Nb5MoSi2 in P-4m2, No. 115
functional: EV93
density of states within about 0.4 eV of the Fermi level: 0.926 states/eV per atom